* m-zirconia, tantalum substituting for zirconium, charge-state-specific ground-state geometry: HSE06 (remark: not checked against measurements) variation in defect formation energy with Fermi level at the top of the valence band, charge state +1, isotropic volume change of -1.5% -81 meV, variation in defect formation energy with Fermi level at the top of the valence band, charge state +1, isotropic volume change of +1.5% 64 meV, change in defect formation energy at -2% biaxial strain in the (001) plane for charge state +1, with the Fermi level at the VBM -270 meV, change in defect formation energy at +2% biaxial strain in the (001) plane for charge state +1, with the Fermi level at the VBM 180 meV, ΔEf (q = +1, EF = E_VBM) at -1% strain under uniaxial stress along [100] -57 meV, ΔEf (q = +1, EF = E_VBM) at +1% strain under uniaxial stress along [100] 56 meV